Within HSE06-D3//r²SCAN+rVV10, bare m-HfO2(-111) with adsorbed InCl3 (coverage 0.76 per nm², intact) (remark: not checked against measurements; counts from the monomer, though the vapour can be largely dimers) is found to have an adsorption energy, defined as E(adsorbate/surface) − E(surface) − E(free adsorbate) of -3.16 eV.
Within r²SCAN+rVV10, Sn(NMe2)4 adsorbed on bare hexagonal La2O3(0001) (coverage 0.83 per nm², intact) (remark: not checked against measurements) is found to have an adsorption energy, defined as E(adsorbate/surface) − E(surface) − E(free adsorbate) of -2.39 eV.
N2H4/Rh(111) with 1.9 EtCp nm⁻² preadsorbed (1.57 nm² cell) was studied in rev-vdW-DF2 (remark: this method missed its lab check on clean surfaces), where its energy of adsorption (negative = exothermic) equals -1.11 eV.
Within HSE06-D3//r²SCAN+rVV10, SiMe2(NMe2)2 adsorbed on fluorinated rutile TiO2(110), with 5.2 terminal F and 5.2 bridging F per nm² (coverage 0.87 per nm², intact) (remark: not checked against measurements; its spin isn't that in which it was relaxed; the program warned about an electronic state; the gap nearly closes, so it's sensitive to the cell and method; depends on the slab's thickness; the surface is metastable, as it has a lower form) is found to have an adsorption energy, defined as E(adsorbate/surface) − E(surface) − E(free adsorbate) of -0.88 eV.
CO adsorbed on fluorinated bixbyite In2O3(111), with 10.1 F per nm² (coverage 0.56 per nm², intact) was studied in rev-vdW-DF2//r²SCAN+rVV10 (remark: not checked against measurements; one of several forms of this termination), where its adsorption energy, defined as E(adsorbate/surface) − E(surface) − E(free adsorbate) equals -0.47 eV.
Within ωB97M-V//r²SCAN+rVV10, SiHMe3 adsorbed on hydroxylated wurtzite ZnO(0001), with 5.6 bridging OH per nm² (coverage 0.92 per nm², intact) (remark: not checked against measurements; the slab has an unscreened polarization field; at best metastable, as a reacted form is lower in r2SCAN+rVV10) is found to have an adsorption energy, defined as E(adsorbate/surface) − E(surface) − E(free adsorbate) of -0.58 eV.
Within rev-vdW-DF2, Al(N(CH3)2)2(Me-amd) adsorbed on Al/Cu-terminated η2-CuAl(001) (axes b < c < a) (Me-amd: N,N'-dimethylacetamidinate) (remark: this method missed its lab check) is found to have an energy of adsorption (negative = exothermic) of -3.05 eV and a formation energy relative to Al(s), CH4(g), NH3(g) and H2(g) of 3.66 eV.
Within r²SCAN+rVV10//rev-vdW-DF2, N(CH3)2-precovered (3.0 nm⁻²), Si-terminated Mo3Si(110) with adsorbed MoF5 (1.35 nm² cell) (remark: the same calculation in rev-vdW-DF2 missed its lab check on clean surfaces; the layer rearranges into a higher form than its reference, and a lower one may exist) is found to have an energy of adsorption (negative = exothermic) of -2.92 eV.
Within optB88-vdW//rev-vdW-DF2, CH3NC(CH3)NCH2* on Si-precovered Ru(10-15), 17.7 Si nm⁻² (1.35 nm² cell) (remark: the same calculation in rev-vdW-DF2 missed its lab check on clean surfaces; an adsorbed state may be short-lived; the layer is metastable) is found to have an energy of adsorption (negative = exothermic) of -3.51 eV and an E_ads − E_ads(clean surface), positive if weaker of 0.19 eV.
F atom adsorbed on the mixed Al/Rh-terminated RhAl(110) surface with 9.9 F/nm² preadsorbed (1.01 nm² cell) was studied in optB88-vdW//rev-vdW-DF2 (remark: the same calculation in rev-vdW-DF2 missed its lab check on clean surfaces; the surface itself rearranges; the layer rearranges into a lower form than its reference; the layer has a lower arrangement that the search missed; the search may have missed a lower arrangement of the layer; may include a further rebuilding of the surface), where its energy of adsorption (negative = exothermic) equals -5.09 eV and its E_ads − E_ads(clean surface), positive if weaker equals -0.33 eV.
dimethylaminotrimethylsilane adsorbed on the bare (110) surface of GaSb (coverage 0.63 per nm², intact) was studied in HSE06-D3//r²SCAN+rVV10 (remark: the same calculation in r2SCAN+rVV10 missed its lab check), where its adsorption energy, defined as E(adsorbate/surface) − E(surface) − E(free adsorbate) equals -1.19 eV.
Within optB88-vdW//rev-vdW-DF2, N(CH3)2-precovered (3.6 nm⁻²), Al-terminated Al3Ti(110) with adsorbed H2 (1.4 nm² cell) (remark: the same calculation in rev-vdW-DF2 missed its lab check on clean surfaces) is found to have an energy of adsorption (negative = exothermic) of -0.10 eV and an E_ads − E_ads(clean surface), positive if weaker of -0.03 eV.
Mo(CH2CHCH2)Cp(CO)2 adsorbed on Mo(110) precovered with 9.1 NH per nm² (1.75 nm² cell) was studied in optB88-vdW//rev-vdW-DF2 (remark: the same calculation in rev-vdW-DF2 missed its lab check on clean surfaces; the layer has a lower arrangement that the search missed), where its energy of adsorption (negative = exothermic) equals -2.70 eV.
AlH3(N(CH3)3) adsorbed on Al/Sc-terminated Al3Sc(111) precovered with 2.5 Me-amd per nm² (2.03 nm² cell, Me-amd: N,N'-dimethylacetamidinate) was studied in RPBE//rev-vdW-DF2 (remark: the same calculation in rev-vdW-DF2 missed its lab check on clean surfaces; the layer rearranges into a higher form than its reference, and a lower one may exist; it may split as it lands), where its energy of adsorption (negative = exothermic) equals 0.13 eV.
WF6 adsorbed on a bare TaC(100) slab (coverage 0.78 per nm², intact) was studied in r²SCAN+rVV10 (remark: this method missed its lab check), where its adsorption energy, defined as E(adsorbate/surface) − E(surface) − E(free adsorbate) equals -3.66 eV.
Within RPBE//rev-vdW-DF2, SiH4 adsorbed on Si-terminated PtSi(011) (axes b < a < c) precovered with 3.8 CH2CHCH2 per nm² (1.58 nm² cell) (remark: the same calculation in rev-vdW-DF2 missed its lab check on clean surfaces) is found to have an energy of adsorption (negative = exothermic) of 0.21 eV and an E_ads − E_ads(clean surface), positive if weaker of 0.08 eV.
chd adsorbed on Ir(111) precovered with 1.9 (MeCp) per nm² (1.61 nm² cell, chd: 1,3-cyclohexadiene) was studied in r²SCAN+rVV10//rev-vdW-DF2 (remark: the same calculation in rev-vdW-DF2 missed its lab check on clean surfaces), where its energy of adsorption (negative = exothermic) equals -2.58 eV.
Within HSE06-D3//r²SCAN+rVV10, NF3 adsorbed on fluorinated rutile SnO2(110), with 4.7 terminal F and 4.7 bridging F per nm² (coverage 0.78 per nm², intact) (remark: not checked against measurements; depends on the slab's thickness) is found to have an adsorption energy, defined as E(adsorbate/surface) − E(surface) − E(free adsorbate) of -0.14 eV.
WO2Cl on the Si-terminated tetragonal WSi2(112) surface at an initial O coverage of 12.9 atoms/nm² (1.24 nm² cell) was studied in RPBE//rev-vdW-DF2 (remark: the same calculation in rev-vdW-DF2 missed its lab check on clean surfaces; the surface itself rearranges; the layer rearranges into a higher form than its reference, and a lower one may exist; may include a further rebuilding of the surface), where its energy of adsorption (negative = exothermic) equals -1.50 eV and its E_ads − E_ads(clean surface), positive if weaker equals 2.05 eV.
HF adsorbed on Ru/Si-terminated CsCl-type RuSi(110) precovered with 10.3 F per nm² (0.97 nm² cell) was studied in r²SCAN+rVV10//rev-vdW-DF2 (remark: the same calculation in rev-vdW-DF2 missed its lab check on clean surfaces; the surface itself rearranges; the layer rearranges into a lower form than its reference; the layer has a lower arrangement that the search missed; the search may have missed a lower arrangement of the layer; may include a further rebuilding of the surface; the layer is metastable), where its energy of adsorption (negative = exothermic) equals -0.62 eV.
SiH4 on iPr-dad-precovered Co/Si-terminated CoSi(100) (0.6 iPr-dad/nm²) (1.56 nm² cell, iPr-dad: 1,4-diisopropyl-1,4-diazabutadiene) was studied in rev-vdW-DF2 (remark: this method missed its lab check on clean surfaces; an adsorbed state may be short-lived), where its energy of adsorption (negative = exothermic) equals -1.21 eV.
SiH2(NEt2)2 adsorbed on Ge(100)-(2×1), with one OH and one H on each dimer, and every OH on the same side of the row (coverage 0.39 per nm², intact) was studied in RPBE-D3//r²SCAN+rVV10 (remark: not checked against measurements; at best metastable, as a reacted form is lower in r2SCAN+rVV10), where its adsorption energy, defined as E(adsorbate/surface) − E(surface) − E(free adsorbate) equals -0.75 eV.
Al(N(CH3)2)3 adsorbed on Al/Ni-terminated NiAl(110) precovered with 4.3 N(CH3)2 per nm² (1.64 nm² cell) was studied in r²SCAN+rVV10//rev-vdW-DF2 (remark: the same calculation in rev-vdW-DF2 missed its lab check on clean surfaces; the search may have missed a lower arrangement of the layer), where its energy of adsorption (negative = exothermic) equals -0.71 eV.
Within RPBE//rev-vdW-DF2, Si2Cl6 adsorbed on Si-terminated tetragonal MoSi2(112) precovered with 3.2 PF3 per nm² (1.24 nm² cell) (remark: the same calculation in rev-vdW-DF2 missed its lab check on clean surfaces; an adsorbed state may be short-lived) is found to have an energy of adsorption (negative = exothermic) of 0.85 eV and an E_ads − E_ads(clean surface), positive if weaker of 0.47 eV.